Calculated properties

With rev-vdW-DF2, we obtain for the band of the O-H stretch of weakly hydrogen-bonded OH bonded to B (one mode per cell) at the reacting site before the step B-O-H* + Hf(NMe2)4 → B-O-Hf(NMe2)3* + HNMe2 (earlier: BCl3 binds at O-H and loses Cl as HCl, then H2O replaces the grafted group's Cl with OH, releasing HCl (twice)) on α-cristobalite SiO2(101) with 4.9 single silanols per nm² (1.6 nm² cell) (remark: such values missed their lab check in r2SCAN+rVV10) a harmonic wavenumber of 3599 1/cm.

With r2SCAN+rVV10, we obtain for the band of the rock of CH3 bonded to N (mixed with the antisymmetric deformation of CH3 bonded to N; the highest in wavenumber of 4 such; 2 modes per cell) at the reacting site after the step N-H* + Hf(NMe2)4 → N-Hf(NMe2)3* + HNMe2 on amorphous Si3N4 with 4.3 NH2/nm² and 4.3 NH/nm² (lateral cell size 1.2 nm²) (remark: such values missed their lab check in r2SCAN+rVV10; one small patch, and a learned potential made the glass; the product may have lower forms) an intensity-weighted average harmonic wavenumber of 1274 1/cm.